Computed values

- Sr2MgH6 [P-3m1], point defect V_H^×, 27-atom cell: PBE0@PBE computed widest gap near the Fermi level 1.901 eV, computed gap between filled and empty levels 1.803 eV, largest spin moment on one atom 0.036 μB
- Ti3InO6 [R3]: PBE+rVV10L net magnetic moment 0.30 μB per atom
- GaAl2PAs2 [P3m1]: PBEsol lattice constant a 3.964 Å, lattice constant c 9.698 Å
- AuCu(100) slab [Pmmn], 7.0 Å film: LDA (remark: doubtful: it includes the strain energy of another functional's geometry) surface energy 1.70 J/m²